Computed values

According to HSE06 hybrid DFT, orthorhombic Na2RbH3 (space group Immm) (+1.5% uniaxial strain along [001]) has a calculated direct gap Eg,dir of 4.135 eV, a total energy per atom referenced to zero strain of 0.387 meV/atom and a σ_uniaxial (tensile > 0) of 0.442 GPa.
According to HSE06 hybrid DFT, tetragonal Ag5Hf (space group P4/mmm) (+2% biaxial strain in the (001) plane) (remark: doubtful) has a total energy per atom referenced to zero strain of 4.157 meV/atom.
At the HSE06 hybrid DFT level, tetragonal Y2AsN (space group P4/mmm) (at 10 GPa) shows a calculated band gap of 0.0 eV.
According to r²SCAN+rVV10, triclinic Mg2CuAs2O8 (space group P-1) has a net spin moment of 0.1 μB per atom.
According to GFN1-xTB (tight binding), tetragonal ZnPd7 (space group I4/mmm) has a C44 of 24.29 GPa, a ν_VRH of 0.445, an aggregate compressional wave velocity VP of 3.566 km s⁻¹, a transverse sound velocity vt of the polycrystalline aggregate of 1.123 km s⁻¹ and a Debye temperature derived from elastic moduli of 152.3 K.
According to DFT-LDA, hexagonal InAgNa2Se2 (space group P-6m2) has a DOS near EF (about ±0.2 eV) of 0.136 states/eV per atom.
At the r2SCAN meta-GGA level, rhombohedral ordered SrS0.5Se0.5 (space group R3m) shows a calculated band gap of 2.8 eV.
At the HSE06 hybrid DFT level, Hf2Ti2CN3 (space group Pmmm) (on the lattice of Hf2Zr2CN3) shows a calculated band gap of 0.0 eV.
According to r2SCAN meta-GGA, monoclinic YLaRbKTe4 (space group P2/m) (-1.6% biaxial strain in the (001) plane) has a volume per atom of 38 Å³ per atom.
According to r²SCAN+SOC, rhombohedral In5N2P2As (space group R3m) (+1.6% biaxial strain in the (0001) plane) has a DOS near EF (about ±0.2 eV) of 0.068 states/eV per atom.
At the r2SCAN meta-GGA level, tetragonal BiInNi2Ti2 (space group I-42d) shows a formation energy per atom of -0.4 eV/atom.
According to r2SCAN meta-GGA, Sr2CuO3 (space group Immm) (-1% biaxial strain in the (010) plane) has a DOS near EF (about ±0.2 eV) of 0.112 states/eV per atom, a total energy per atom referenced to zero strain of 1.931 meV/atom and a mean biaxial stress (tension positive) of -2.176 GPa.
According to r2SCAN meta-GGA, Ga2Se2Te (space group I41md) (+3% biaxial strain in the (100) plane) has a lowest optical phonon frequency at Γ (imaginary shown as negative) of 40.58 cm-1, an average high-frequency dielectric constant of 6.022 and a mean long-wavelength refractive index of 2.454.
According to DFT (PBEsol), hexagonal SnAlBa (space group P-6m2) has a volume per atom of 31 Å³ per atom.
At the DFT (PBEsol) level, trigonal Al3PAs2 (space group P3m1) shows a harmonic mean of the directional hole effective masses of 0.338 m₀, an isotropic shear modulus μ (Hill approximation) of 40.07 GPa, a Hill Young's modulus EH of 102.4 GPa, a C11 of 136.0 GPa and a C12 of 53.74 GPa.
According to SCAN, monoclinic Al2ScYN4 (space group P2/m) has a harmonic mean of the directional hole effective masses of 0.470 m₀.
According to MACE-MPA-0 (machine-learned potential), cubic AlPtIrMn (space group F-43m) (remark: without LO-TO splitting) has a maximum zone-center phonon frequency (no LO-TO splitting) of 267 cm-1.
According to r2SCAN meta-GGA, LuInV2O8 (space group I-4) has a formation energy per atom of -2.7 eV/atom.
At the r2SCAN meta-GGA level, hexagonal GaCuTi4N2 (space group P-6m2) shows a ρ(300 K) of 51 uOhm cm.
According to r2SCAN meta-GGA, tetragonal HfSiO4 (space group I41/amd) (-1% biaxial strain in the (110) plane) has a lowest optical phonon frequency at Γ (imaginary shown as negative) of 136.9 cm-1.
According to EAM (force field), orthorhombic AlCuPt (space group Ama2) has a volume per atom of 14 Å³ per atom.
At the HISS level, orthorhombic ordered Sr0.5Ca0.5NiAgSi2 (space group C222) shows a volume per atom of 18 Å³ per atom.
According to r2SCAN meta-GGA, triclinic MgLiBO3 (space group P-1) has a lowest optical phonon frequency at Γ (imaginary shown as negative) of 176.8 cm-1, an average high-frequency dielectric constant of 2.602 and a mean long-wavelength refractive index of 1.613.
According to PET-OMat-S+D3(BJ) (machine-learned potential), monoclinic ZnCdBeTe2Se (space group C2) has a lowest optical phonon frequency at Γ (imaginary shown as negative) of 40.52 cm-1.
At the DFT (PBEsol) level, monoclinic ThLi2K2S4 (space group C2/m) (remark: without LO-TO splitting) shows a maximum zone-center phonon frequency (no LO-TO splitting) of 408 cm-1.
At the LDA (VWN) level, cubic InEr3O (space group Pm-3m) shows a DOS near EF (about ±0.2 eV) of 7.059 states/eV per atom, a spin polarization near the Fermi level of -97.70 % and a largest local magnetic moment (spin contribution) of 2.378 μB.
According to r2SCAN meta-GGA, hexagonal CaCsCO3F (space group P-6m2) has an electron effective mass of 0.52 m₀.
At the HSE06 hybrid DFT level, CaIn2PbI3Br3 (space group P1) shows an isotropic shear modulus μ (Hill approximation) of 5.41 GPa, a Hill Young's modulus EH of 14.29 GPa, a Γ-point frequency of the computational cell's topmost phonon branch of 174.8 cm-1, a ΔH_mix relative to CaIn2PbBr6 (R3) and CaIn2PbI6 (R3) of 4.990 meV/atom, a ν_VRH of 0.319 and an aggregate compressional wave velocity VP of 2.157 km s⁻¹.
According to DFT (PBEsol), Ta2PdAuAl2 (space group C2/m) has a DOS near EF (about ±0.2 eV) of 0.579 states/eV per atom, an isotropic shear modulus μ (Hill approximation) of 106.1 GPa, a Hill Young's modulus EH of 269.6 GPa, a ν_VRH of 0.271, an aggregate compressional wave velocity VP of 5.150 km s⁻¹ and a transverse sound velocity vt of the polycrystalline aggregate of 2.888 km s⁻¹.
At the RS-DDH level, monoclinic Au3AgLi4Se4 (space group C2/m) shows a calculated direct gap Eg,dir of 2.847 eV.
At the DFT (PBEsol) level, tetragonal RuMoVTa (space group P4mm) shows a volume per atom of 15 Å³ per atom.
According to r2SCAN meta-GGA, GaAlAs2 (space group P2/m) has a mass density of 4.367 g/cc, an average nearest-neighbor distance of 2.465 Å, a cell length a of 6.954 Å, a b-axis lattice constant of 4.021 Å, a length of lattice vector c of 7.093 Å and a β (conventional cell) of 109.0 °.